According to SCAN0, Y2Ga4ScAlN8 [Amm2] has an onset of strong absorption (10 per μm) of 4.823 eV, a reflectance at 589 nm of 15.60 %, a refractive index at 589 nm of 2.306, an extinction coefficient at 589 nm of 0.000, a refractive index at 193 nm of 3.342 and an extinction coefficient at 193 nm of 1.038.
At the r2SCAN+SOC level, MgRh6SiAs3 [P-6m2] shows a density of states within about 0.4 eV of the Fermi level of 0.435 states/eV per atom.